Calculated properties

crystal  space group  case  functional  remark  result
Ga7InSe5Te3  P3m1, No. 156  Sn-for-Ga substitution (SnGa) (site 3 of 7), 1 out of 21  DD-RSH-CAM  -  computed widest gap in the density of states around E_F 0.779 eV; maximum spin magnetic moment on a single atom 0.123 Bohr magnetons
SrCaPtAu  F-43m  (110) surface, 5.1 Å film  r2SCAN meta-GGA  -  surface energy 0.6 J/m²
indium disilicate  C2/m, No. 12  Mo-for-In substitution (MoIn), 1 out of 6  PBEsol+DMFT  -  largest long-lived d-shell local moment in the paramagnetic state 2.828 Bohr magnetons; largest instantaneous d-shell magnetic moment 2.975 Bohr magnetons
Mn2Fe  C2/m  (100) surface, 17.3 Å film  DFT (PBEsol)  -  average distance from each atom to its closest neighbor 2.345 Å; slab thickness between the outermost nuclei 16.05 Å; shortest interatomic distance d_min 2.270 Å
yttrium orthoaluminate  Pnma, No. 62  La-for-Y substitution (LaY), 1 out of 8  SevenNet-0 (machine-learned potential)  -  substitutional energy 0.3 eV
Co5Ti3  Pbam, No. 55  -  SOGGA  -  mean density of states in a window of roughly ±0.4 eV centred on E_F 0.969 states/eV per atom; spin polarization around the Fermi energy -19.98 %; maximum spin magnetic moment on a single atom 0.738 Bohr magnetons
stannite Cu2GeHgS4  I-42m, No. 121  O-for-S substitution (OS), 1 out of 16  DFT (PBEsol)  -  computed occupied-unoccupied gap 0.030 eV
AsCuGa2Se2  Cmc2_1, No. 36  (1 1 0) slab, film 11.9 angstroms in thickness  HSE06 hybrid DFT  -  computed minimum vertical band gap 1.403 eV
Ba3Zn4Ge2  C2/m  (110) surface, 4.1 Å film  r²SCAN+SOC  doubtful: it includes the strain energy of another functional's geometry  surface energy 0.6 J/m²
RuTa3  Pm-3n, No. 223  neutral interstitial N (N_i), Ta-rich limit, 32-atom supercell  r2SCAN meta-GGA  -  formation energy E_f 0.1 eV
Sn6Ge9Si  Cm  neutral Ge interstitial, 32-atom cell  r2SCAN meta-GGA  -  largest displacement magnitude among host-lattice atoms 0.176 Å
BaGa2Si2  Cmcm  (110) surface, 11.9 Å film  r2SCAN meta-GGA  -  average distance from each atom to its closest neighbor 2.590 Å; slab thickness between the outermost nuclei 11.05 Å; shortest interatomic distance d_min 2.347 Å